Simulation summary

Task: estimate the r²SCAN+rVV10 result for HgNa$_2$K$_2$Sb$_2$ (space group R$\bar{3}$m).
Answer: magnitude of e²qQ/h at the Na site 3.32 MHz, highest-frequency Na NQR line 1.66 MHz, electric field gradient V$_{zz}$ at Sb 23.6 ×10²¹ V/m², EFG asymmetry (Sb) 0.00, magnitude of e²qQ/h at the Sb site 310 MHz and highest-frequency Sb NQR line 93.1 MHz

Q: What does HSE06 hybrid DFT give for Br2 Cl1 U1 (space group Cmcm)?
A: The computed smallest valence-to-conduction band separation at the same k-point is 1.85 eV.

Q: What does r2SCAN meta-GGA give for Au$_2$YLa (space group P4/mmm)?
A: The C$_{abs}$/V of a small sphere in water (400–700 nm) is 30 μm²/μm³ and the C$_{abs}$/V of a small sphere in water (700–1350 nm) is 6.9 μm²/μm³.

Task: estimate the r2SCAN meta-GGA result for La2PtAl6 (space group P-3m1).
Answer: DOS at the Fermi level 0.53 per eV per atom